Computed values

Within r2SCAN meta-GGA, rhombohedral Y2PtZnO6 in R-3 is found to have a ΔHf of -2.45 eV/atom.
orthorhombic TiMnPdCd in Pmmm (+1.5% equibiaxial strain in (010), other strain components zero) was studied in MS0 (remark: doubtful), where its net spin moment equals 0.44 μ_B/atom.
Within EAM (force field), cubic TaMoNiAl in F-43m (uniaxial strain ∥ [001]: -0.75%) is found to have an average volume per atom of 15.7 A^3/atom.
YRu in R-3m was studied in GGA-PBEsol, where its B0 equals 108 GPa.
SrCaHf2O6 in I-42m was studied in PBE0@PBE, where its theoretical minimum direct band gap equals 6.757 eV.
Within BEEF-vdW, orthorhombic Ni3Sb2 in Ibam (remark: doubtful: it includes the strain energy of another functional's geometry) is found to have a ΔHf of -0.14 eV/atom.
Within GGA-PBEsol, W4Se5S3 in Cm (remark: doubtful) is found to have an effective mass of electrons of 0.49 mₑ.
Within r2SCAN meta-GGA, monoclinic Cs2CoSeSF in Cm (uniaxial strain ∥ [11-20]: +1%) (remark: doubtful) is found to have an effective mass of electrons of 0.92 mₑ.
Within r2SCAN meta-GGA, Ta2VFe3 in P63/mmc (remark: doubtful) is found to have a density of states within about 0.4 eV of the Fermi energy of 0.810 states/eV per atom, a spin polarization ratio near the Fermi energy of 20.63 % and a max. atomic spin moment ms of 2.276 μ_B.
Sr2Pt6Si in C2/m (-1.5% uniaxial strain along [100]) was studied in MACE-MPA-0 (machine-learned potential), where its elastic strain energy equals 1.785 meV per atom and its uniaxial normal stress (compression negative) equals -2.005 GPa.
MnPtTe in R3m was studied in SOGGA, where its density of states within about 0.4 eV of the Fermi energy equals 0.310 states/eV per atom and its max. atomic spin moment ms equals 4.093 μ_B.
SnGeS4 in P-42c was studied in r2SCAN meta-GGA, where its second-order elastic constant C33 equals 44.07 GPa, its second-order elastic constant C44 equals 25.08 GPa, its VRH Poisson's ratio equals 0.300, its longitudinal wave velocity of the polycrystalline aggregate equals 3.642 km s⁻¹, its transverse sound velocity vt of the polycrystalline aggregate equals 1.946 km s⁻¹ and its Debye characteristic temperature from elastic data equals 220.1 K.
tetragonal SrPbZn2Cl8 in I-4 was studied in HSE06 hybrid DFT, where its theoretical minimum direct band gap equals 5.490 eV and its median energy of optical excitations equals 9.888 eV.
tetragonal FeTi2Si2 in P4/mbm was studied in GGA-PBEsol, where its density equals 5.095 g/cm^3, its mean nearest-neighbour distance equals 2.384 angstrom, its lattice constant a equals 5.984 angstrom, its lattice constant c equals 3.782 angstrom and its average of the 9 shortest interatomic distances from the Si site equals 2.507 angstrom.
Within r2SCAN+rVV10, hexagonal VTe2 in P-6m2 is found to have a net spin moment of 0.33 μ_B/atom.
tetragonal La2Rh4FeBi3 in P-4m2 was studied in HSE06 hybrid DFT (remark: not the ground state), where its theoretical energy band gap equals 0.00 eV.
trigonal Ir2CoPdSi2 in P3m1 (-3% equibiaxial strain in (0001), other strain components zero) was studied in optB88-vdW, where its theoretical energy band gap equals 0.00 eV.
Within GGA-PBEsol, tetragonal Gd3O2F4 in I4/mmm is found to have a ΔHf of -3.66 eV/atom.
Within PET-MAD-S 1.6 (machine-learned potential), monoclinic Mg6S2Se3Te in Pm is found to have a B0 of 48 GPa.
Within DFT-LDA, monoclinic C2H4O2SSe in Pc (under 4.5 GPa) is found to have an effective mass of electrons of 0.82 mₑ.
Within GGA-PBEsol, orthorhombic Nb2FeIr3 in Cmmm (remark: without LO-TO splitting) is found to have a highest-frequency Γ mode without LO–TO splitting of 238 1/cm.
Within r2SCAN meta-GGA, monoclinic PdPtIn3 in P2/m is found to have a ΔHf of -0.57 eV/atom.
Within r2SCAN meta-GGA, Mg3BeN2O in P4/mmm (remark: doubtful) is found to have a hole effective mass (harmonic mean over directions) of 1.205 mₑ.
tetragonal CrGa in I-4m2 was studied in optB88-vdW, where its net spin moment equals 0.00 μ_B/atom.
Within r2SCAN-L, monoclinic TaNb2MoC4 in Cm (remark: doubtful: it includes the strain energy of another functional's geometry) is found to have a ΔHf of -0.49 eV/atom.
tetragonal FeN in I4/mmm was studied in WC, where its density of states within about 0.4 eV of the Fermi energy equals 1.154 states/eV per atom and its max. atomic spin moment ms equals 1.940 μ_B.
rhombohedral PdSe in R-3m (at the lattice parameters of PtSe) was studied in optPBE-vdW, where its density of states within about 0.2 eV of the Fermi energy equals 0.603 states/eV per atom and its mean carrier speed at the Fermi energy equals 5.852 10⁵ m/s.
Within MACE-MPA-0 (machine-learned potential), orthorhombic Ir4AgCu in Amm2 (uniaxial strain ∥ [010]: +1.2%) is found to have an average volume per atom of 14.7 A^3/atom.
AuSbO2 in R-3m was studied in r2SCAN meta-GGA, where its density of states within about 0.2 eV of the Fermi energy equals 0.917 states/eV per atom and its mean carrier speed at the Fermi energy equals 3.294 10⁵ m/s.
trigonal Co3Pt2 in P-3m1 ((0001)-plane biaxial strain: -0.75%) was studied in EAM (force field), where its average volume per atom equals 12.8 A^3/atom.
tetragonal PtS in P42/m (shear strain of +0.75% between the [100] and [001] directions) was studied in BLYP, where its theoretical minimum direct band gap equals 0.257 eV. Experimentally, unstrained PtS (P42/mmc) has a band gap of 0.64 eV (thermal gap).
tetragonal Ba2TaPbO6 in P4/mmm was studied in MS-PBEl, where its average volume per atom equals 15.8 A^3/atom.